With PBE+D3, we obtain for an isolated sheet of Sb2Se2Te (remark: doubtful) an electron affinity χ of 3.93 eV.

Calculations on an isolated sheet of SnZnSe2 with PBE+D3(BJ) (remark: doubtful) yield an electron affinity χ of 4.82 eV.

Calculations on an isolated sheet of CdBr2 (bilayer, 180° twist, Br on top of Br) with HSE yield an electron affinity χ of 3.72 eV.

With LDA, we obtain for an isolated sheet of AsSbSe2Te (double layer, interlayer rotation 180°, Se at the Te top site) (remark: doubtful: the k-points may have missed a band edge, or a crossing of bands) an electron affinity χ of 4.83 eV.

Calculations on an isolated sheet of MoSe2 (bilayer, 180° twist, Se on top of Se) with LDA yield an electron affinity χ of 4.13 eV.

With LDA, we obtain for an isolated sheet of CdF2 (bilayer, 180° twist, F on top of F) an electron affinity χ of 5.82 eV.

Calculations on a sheet of WSeTe (two layers, turned 180°, Se over Te) with LDA (remark: doubtful) yield an electron affinity χ of 3.42 eV.

With LDA, we obtain for an isolated sheet of InGaSeTe (2L, θ = 0°, Se-over-hollow registry) (remark: doubtful) an electron affinity χ of 4.68 eV.

With PBEsol+D3, we obtain for an isolated sheet of InTe (bilayer, 180° twist, Te above a hollow site) an electron affinity χ of 4.16 eV.

Calculations on an isolated sheet of InGaS2 (bilayer, 180° twist, S above a hollow site) with HSE (remark: doubtful) yield an electron affinity χ of 4.41 eV.

Calculations on an isolated sheet of PtSe2 (two monolayers stacked with a 180° twist, selenium above deeper-lying selenium) with WC (remark: doubtful) yield an electron affinity χ of 4.48 eV.

Calculations on an isolated sheet of InS (bilayer, 180° twist, S on top of S) with PBE+D3(BJ) yield an electron affinity χ of 4.68 eV.

Calculations on an isolated sheet of SnS2 (bilayer, 180° twist, S on top of S) with PBE+D3(BJ) yield an electron affinity χ of 5.33 eV.

Calculations on a sheet of WSSe with HSE06@PBE (remark: doubtful) yield an electron affinity χ of 3.64 eV.

With HSE, we obtain for an isolated sheet of PbHgTe2 (remark: doubtful) an electron affinity χ of 4.43 eV.

With LDA, we obtain for an isolated sheet of InGaSSe (double layer, interlayer rotation 180°, S at the Ga top site) (remark: doubtful) an electron affinity χ of 4.44 eV.

Calculations on an isolated sheet of WS2 (bilayer, 180° twist, S on top of S) with LDA yield an electron affinity χ of 4.08 eV.

Calculations on an isolated sheet of SnSSe (2L, parallel, top-layer Se over bottom-layer S) with PBE0@PBE (remark: doubtful) yield an electron affinity χ of 5.16 eV.

Calculations on an isolated sheet of MoTe2 (bilayer, 180° twist, Te above a hollow site) with rev-vdW-DF2 yield an electron affinity χ of 4.04 eV.

Calculations on a sheet of Al2TeSe with PBE+D3(BJ) (remark: doubtful) yield an electron affinity χ of 3.61 eV.